Simulation summary

With harmonic transition-state theory on optB88-vdW//rev-vdW-DF2, we obtain for SiCl3OH* → SiCl3* + OH* on Si-terminated tetragonal WSi2(112) (remark: the same calculation in rev-vdW-DF2 missed its lab check on barriers; the saddle is mainly another motion than the bond's breaking) a log₁₀ of the forward rate constant kf (s⁻¹) at 200 °C of 5.4, a log₁₀ of the forward rate constant kf (s⁻¹) at 300 °C of 6.6, a log₁₀ of the forward rate constant kf (s⁻¹) at 400 °C of 7.4, a 300 °C reverse rate constant per site at unit coverages, log10(k/s⁻¹) of -3.1 and a log10 of the reactive sticking coefficient at 300 °C of -5.2.
With ωB97M-V/C-PCM//B3LYP-D4, we obtain for the breaking of the Sn-O bond by H3PO4(aq) in tin silicate modeled as the cluster Sn(OH)3-OSi(OH)3 (3 further explicit waters, etchant at 1 mol/L, a path on which the metal first binds the new group) (remark: this method missed its lab check; the vibrations don't confirm a saddle; includes the metal's uptake of water; the metal may hold too few waters; forms with a further bridge, which can be much lower, were left out) a Gibbs free energy of TS3 (Sn-O bond cleavage) relative to the separated reactants at 25 °C of -30.4 kJ/mol.
Calculations on gaseous AlH2Me (name: dihydrido(methyl)aluminium) with PBE0-D3(BJ)//ωB97X-D3(BJ) (remark: not checked against measurements) yield an EA (adiabatic) of 0.27 eV and a vertical electron detachment energy of the anion of 0.89 eV.
With r²SCAN, we obtain for a H interstitial defect neighboring a F-for-O substitution in monoclinic hafnium oxide (#14) (on the O site with 3 Hf neighbours at a mean 2.08 Å, net spin 0 μB at charge +2 and 1 μB at charge +1) (remark: one charge is never the lowest (negative U); the pair isn't bound at some charges; this method missed its lab check) a (2+/+) double donor level above the valence band of 4.45 eV and a (2+/+) double donor level below the conduction band of 0.14 eV.
Calculations on one Zr atom on free-standing pristine monolayer 1H-MoSe2 (at its deepest site) with r2SCAN+rVV10 (remark: a lower state that displaces an atom of the sheet isn't counted) yield a magnitude of z relative to the sheet midplane of 0.00 Å, a Bader partial charge of zirconium of 1.61 e, a local magnetic moment on the Zr atom from Hirshfeld partitioning of 0.00 μB, a total spin moment M_tot of 0 μB, a minimum Zr–Mo distance of 2.50 Å and a minimum Zr–Se distance of 2.52 Å.
Calculations on interstitial Mn in monoclinic ZrO2 (P21/c) with DD-RSH-CAM (remark: a lower state may be missing; the carriers may be the host's own; a charge may not be stable; this method missed its lab check) yield an upper limit of the stable charge-state range of 5 e.
Calculations on Zr-terminated Zr2Si(101) surface, CuAl2 structure type, atomically flat and clean (cut with its top layer 0.38 Å above the next (Si) layer, primitive surface cell) with r²SCAN yield an outermost interlayer spacing change (+ expansion, − contraction) of -40.0 %.
With r2SCAN+rVV10, we obtain for the perovskite compound SrTiO3 ((001) film clamped to the lattice of BaSnO3, space group Ima2) (remark: not checked against measurements) a fraction of O character at the top of the valence band of 0.97, a titanium character of the conduction-band-edge states of 0.89 and an oxygen character of the conduction-band-edge states of 0.09.
With DD-PBE0, we obtain for an O vacancy in amorphous In-Ga oxide (In:Ga = 3:1) (180-atom sample no. 1, Fermi level at the conduction band minimum, against ½O2) (remark: a learned potential made the glass; not checked against measurements) a formation energy of the most stable site plus percolation barrier for migration, charge +2 of 3.36 eV.
With r2SCAN+rVV10//rev-vdW-DF2, we obtain for HCN adsorbed on Si-terminated C49-TiSi2(021) (axes a < c < b) (remark: the same calculation in rev-vdW-DF2 missed its lab check) an adsorption energy (negative values indicate binding) of -2.01 eV and an E_f [CH4(g)/NH3(g)/H2(g) reference] of 1.57 eV.
With r²SCAN, we obtain for an In atom (bonded to 6 O; 3.51 Å from the defect) at interstitial H (charge -1; as H on metal; nearest metals In at 2.0 Å, In at 2.1 Å, Zn at 2.4 Å, Zn at 2.6 Å and Zn at 2.7 Å) in amorphous In-Zn mixed oxide with a molar In-to-Zn ratio of 1:3 (remark: such values missed their lab check, which had only other elements; a learned potential made the glass; usually not the lowest form at this charge) a quadrupole coupling constant C_Q of ¹¹⁵In of 154 MHz and a ηQ of 0.84.
With r2SCAN molecular dynamics, we obtain for the Ge primary knock-on atom (PKA) in GeSi (#216) (bonded to 4 Si, 144-atom cell at 0 K, kicked along [0.17 -1 0.01], 48° from pointing at a bonded neighbour, on a line that passes 1.6 Å from the Si atom 4.3 Å ahead, one trajectory after a recoil of 18.8 eV) an E_pot(t = 58.5 fs) − E_pot(perfect crystal) of 10.44 eV, an E_pot(t = 89.19 fs) − E_pot(perfect crystal) of 12.84 eV, an E_pot(t = 132.49 fs) − E_pot(perfect crystal) of 14.77 eV, an E_pot(t = 196.61 fs) − E_pot(perfect crystal) of 13.28 eV, an E_pot(t = 299.43 fs) − E_pot(perfect crystal) of 11.73 eV and an E_pot(t = 445.98 fs) − E_pot(perfect crystal) of 11.93 eV.
With r2SCAN + Boltzmann transport with a constant relaxation time, we obtain for Hf2In5 (#127) (r2SCAN structure) (remark: this method missed its lab check on Hall coefficients for a constant mean free path; so anisotropic that a polycrystal's value can lie far from the mean) a weak-field ordinary Hall coefficient at 295 K with the magnetic field along the a axis of 6.66 ×10⁻¹⁰ m³/C, a 295 K low-field ordinary Hall coefficient (B along c, electrons negative, holes positive) of 2.79 ×10⁻¹⁰ m³/C and an ordinary ⟨RH⟩ (295 K, B → 0, orientation average) of 5.37 ×10⁻¹⁰ m³/C.
With HISS, we obtain for N on O's site with added F near the interface of amorphous SiO2 on amorphous InGaZnO4 (model 2) (6.4 Å into the amorphous InGaZnO4 from interface 1) (remark: one site in one model; a metastable level in HSE06; its depth differs with its charge; the same calculation in HSE06 missed its lab check) a thermodynamic transition level ε(-1/-2) relative to the valence band maximum of amorphous InGaZnO4 of 1.50 eV.
With r2SCAN ΔSCF on r2SCAN+rVV10 geometries, we obtain for a surface O atom (bonded to H and Si, and to Al of the adsorbate; donating an H bond to Cl; 0.2 Å above the adsorbate-free surface's top heavy atom; one of 2 alike) beside reacted Al2Cl6 (split into 2 × AlCl3 (on O)) on (101)-oriented α-cristobalite SiO2 with a single-silanol surface concentration of 4.9 × 10¹⁴ cm⁻² (coverage 0.61 per nm²) (remark: its lab check passed, but had no case like this; other products may be lower) a BE(O 1s) relative to E_vac of the surface prior to adsorption (single-line experimental calibration) of 539.58 eV, an O 1s CLS relative to the substrate component of 1.60 eV, an initial-state part of BE(O 1s) − BE(substrate O 1s) of 1.57 eV and a final-state component of the O 1s CLS (referenced to the substrate line) of 0.03 eV.
With r²SCAN, we obtain for an O atom (bonded to 4 In; 3.52 Å from the defect) at an O vacancy holding one H (charge +1; as H on metal; the missing O was bonded to 3 In and 1 Ga; nearest metals In at 2.0 Å, Ga at 2.0 Å, In at 2.7 Å, In at 3.3 Å and Ga at 3.6 Å) in amorphous phase of In-Ga-Zn-O with 2:1:1 cation stoichiometry (remark: not checked against measurements; a learned potential made the glass; without the cell's charged background, about 0.2 eV higher per unit of positive charge; with the core hole its sign may differ) an initial-state contribution to the O 1s binding energy shift from the average over O atoms in the defect-free film of -0.02 eV and a defect-induced initial-state shift in the O 1s binding energy of the same atom of 0.03 eV.
With DD-RSH-CAM, we obtain for a Ti-for-Ge substitution in rutile germanium dioxide (remark: this method missed its lab check on levels) an emission FWHM at room temperature for hole capture in charge state -1 of 0.72 eV.
With r²SCAN, we obtain for an In atom (bonded to 5 O; 3.79 Å from the defect) at interstitial H (charge +1; as a hydroxyl; nearest metals Zn at 2.4 Å, In at 2.5 Å, Ga at 2.5 Å, Ga at 2.5 Å and Zn at 2.6 Å) in amorphous phase of In-Ga-Zn-O with 2:1:2 cation stoichiometry (remark: such values missed their lab check, which had only other elements; a learned potential made the glass) a quadrupole coupling constant C_Q of ¹¹⁵In of 108 MHz and a ηQ of 0.38.
Calculations on wurtzite GaN with 33.3% La on the cation sublattice ((0001) film at +1% biaxial strain, one quasi-random Ga32La16N48 cell, uniform polarization reversal through the layered hexagonal structure) with DFT-LDA (remark: not checked against measurements) yield a polarization switching barrier of 305.4 meV per formula unit, an energy difference between the reversed and initial states at fixed dopant positions of 3.5 meV per formula unit and a switched charge density along c divided by two (Ps) of 108.5 μC/cm2.
With ωB97M(2)//PBE0-D3(BJ), we obtain for the gas-phase reaction dmbd → CH3C(CH2)C(CH2)CH2 + H (dmbd: 2,3-dimethylbutadiene) (remark: not checked against measurements) a molar enthalpy of reaction at 298 K of 382.3 kJ/mol.
With r²SCAN, we obtain for the substitutional Al-S pair (both on Cu sites) in Cu (copper) (#225) (108-site supercell) an Al–S distance in the lowest-energy configuration found of 5.13 Å.
With scalar-relativistic LDA, we obtain for an isolated pair of neutral Nb and Bi atoms (lowest electronic state found, relative to the separate atoms) (remark: not checked against measurements; lacks spin-orbit coupling, which matters here) an interatomic potential at 1.8 Å of 8.841 eV, an interatomic potential at 2 Å of 1.219 eV, an interatomic potential at 2.2 Å of -2.292 eV and an interatomic potential at 2.4 Å of -3.489 eV.
With LAK on r2SCAN geometries, we obtain for a Zn atom (neighbours O at 1.94 and 2.00 Å; H at 1.55 Å; nearest metal In at 2.93 Å; 1.55 Å from the defect) at an O vacancy holding one H (charge 0; as H on metal; the missing O was bonded to 1 In, 1 Ga and 1 Zn; nearest metals Zn at 2.1 Å, Ga at 2.2 Å, In at 2.3 Å, Zn at 2.8 Å and In at 3.0 Å) in amorphous InGaZnO4 of low density (5.24 g/cm³) (remark: a learned potential made the glass; this form is never the stable one in HSE06) a s-orbital spin population in the atom's PAW sphere of -0.004 electrons, a p spin population ρp inside the atom's PAW sphere of 0.005 electrons and a spin-up minus spin-down d occupation in the atom's PAW sphere of 0.008 electrons.
Calculations on a single germanium atom substituted into the rhodium lattice 4.0 Å beneath the (110) face with r2SCAN+rVV10 on rescaled rev-vdW-DF2 geometries (remark: the same calculation in rev-vdW-DF2 missed its lab check on pure metals) yield an energy to replace one rhodium atom with germanium using the elemental solids as reservoirs of -0.91 eV and a ΔE_seg (this site minus the equivalent site at 5.2 Å depth) of -0.03 eV.